{"compound": "H-passivated Si(111) (one H per top-layer Si) after substitution of Br for H at 2.6 nm⁻²", "system": "recoil ejection of Br from the surface, outermost Br coordinated to 1 Si of the surface, one run after a 4.817 eV kick straight out along the normal, lateral cell area 1.15 nm², 0 K", "method": "r2SCAN molecular dynamics", "mag. moment on the Br (atomic spheres, 16.19 fs) [μ_B]": 0.00, "mag. moment on the Br (atomic spheres, 33.79 fs) [μ_B]": 0.00, "mag. moment on the Br (atomic spheres, 55.79 fs) [μ_B]": 0.00, "mag. moment on the Br (atomic spheres, 82.19 fs) [μ_B]": 0.00, "mag. moment on the Br (atomic spheres, 117.39 fs) [μ_B]": 0.42}